DFT results

Compound & Space group & Functional & Cell volume per atom [Å^3/atom] \\
\hline
Sr4N2HCl & R-3m & r2SCAN+rVV10 & 21.1 \\
PtCuBe2 & P2_1 & DFT (r2SCAN) & 10.9 \\